Simulation summary

| Crystal | Symmetry | System | Theory | Remark | Result |
|---|---|---|---|---|---|
| CdZn3Cu2Ru2 | Fmmm | +2% biaxial strain in the (001) plane, other dimensions held | r2SCAN | without LO-TO splitting | top zone-centre optical mode 266 cm-1 |
| Rb3TeO3F3 | R3 | on the lattice of Cs3TeO3F3 | PBEsol | - | lowest zone-centre optic mode frequency (negative when imaginary) 53.04 cm-1; mean high-frequency relative permittivity 2.404; static refractive index n(0) averaged over directions 1.551; birefringence (ne − no) -0.018 |
| Ta3ZrW2 | P4/mmm | +2% uniaxial strain along [001] | EAM (force field) | without LO-TO splitting | top zone-centre optical mode 184 cm-1 |
| CaGeIn4O8 | R3m | - | SevenNet-0 (machine-learned potential) | - | V/N 14.6 Å3/atom |
| Zn5Ag | P-62m | - | HSE06 | - | near-Fermi-level density of states (DOS, window half-width ≈ 0.2 eV) 0.136 states/eV per atom |
| CsHF | C2/m | +1.5% uniaxial strain along [100], other dimensions held | vdW-DF3-opt1 | - | strain energy per atom 0.648 meV atom⁻¹; uniaxial stress (tension positive) 0.644 GPa |
| C49-TiSi2 | - | - | PET-OMat-S (machine-learned potential) | without LO-TO splitting | top zone-centre optical mode 448 cm-1 |
| NbW3C4 | Amm2 | - | r2SCAN+SOC | - | V/N 10.7 Å3/atom |
| Hg4BeS3Te2 | R3m | - | r2SCAN | - | density ρ 7.127 g/cm3; mean nearest-neighbour distance 2.519 Å; lattice constant a 4.228 Å; unit-cell edge length c 52.51 Å; mean distance between the beryllium site and the 4 closest atoms 2.516 Å |
| Cu2PtTi | P4/mmm | - | HSE06 | - | E_f -0.29 eV per atom |
| LaYO2F2 | P4mm | - | HSE06 | doubtful: it includes the strain energy of another functional's geometry | enthalpy of mixing ΔH_mix from the P4/nmm end members YOF and LaOF 27.55 meV atom⁻¹ |
| PtWZr6 | I4/mmm | -2.4% uniaxial strain along [110] | GAM | - | near-Fermi-level density of states (DOS, window half-width ≈ 0.2 eV) 1.266 states/eV per atom; strain energy per atom 5.266 meV atom⁻¹; uniaxial stress (tension positive) -3.248 GPa |